r²SCAN+rVV10 with HSE06 band edges predicts that a SrTl (110) contact on Ca3BiN (110) (remark: this method failed a lab check: a barrier's change between two metals on one substrate) has a p-SBH of -0.08 eV.